First-principles data

Within r2SCAN+rVV10, Ta4S9 in R3m is found to have a ΔEf of -1.02 eV/atom.

PdSn in No. 194 was studied in r²SCAN, where its bulk modulus B equals 118 GPa.

Within r²SCAN, Zr3Ti2Si3 in No. 193 is found to have a ΔEf of -0.89 eV/atom.

Within r2SCAN+rVV10, AgCuGaBS4 (100) in No. 7 is found to have a surface energy γ of 0.54 J/m2.

Al18AsN17 in No. 42 was studied in r²SCAN, where its V/N equals 10.9 Å3/atom.

lanthanum dititanate (La2Ti2O7) in No. 4 was studied in r²SCAN, where its ΔEf equals -3.64 eV/atom.

Cs4Ge11Si12 in No. 223 was studied in r2SCAN+rVV10, where its magnetic moment per atom equals 0.00 Bohr magnetons per atom.

Zr4C2PCl2 in P63/mmc was studied in r²SCAN, where its crystallographic density Dx equals 5.14 g/cm^3, its energy relative to the most stable decomposition products equals 30 meV/atom, its cohesive energy (E_coh) equals 6.40 eV/atom and its total DOS at the Fermi energy equals 0.29 per eV per atom.